Computed values

Q: What does HSE06 hybrid DFT give for the (112̄0) surface of SnCa₂Te₃ (P3̄m1) (d_slab = 11.1 Å)?
A: The calculated minimum direct band gap is 1.258 eV.

Q: What does r2SCAN meta-GGA give for a neutral B vacancy in Ni₂B (dinickel boride) (Fm3̄m) (24-atom simulation cell, B-rich chemical potentials)?
A: The formation enthalpy is 2.55 eV.

Q: What does DD-RSH-CAM give for W substituting for Y in A-type yttria (P3̄m1) (1 out of 18) (remark: doubtful)?
A: The calculated max. energy gap near E_F is 4.339 eV.
In the lab, undoped Y2O3 (Ia-3) shows a band gap of 5.6 eV (approximate value).

Task: estimate the DFT-LDA result for Bi substituting for S (site 2 of 2) in SiS₂ (silicon disulfide) (P2₁/c) (1 out of 24).
Answer: net magnetic moment of the simulation cell (spin only) 1 Bohr magnetons and largest local spin magnetic moment μ_spin 0.633 Bohr magnetons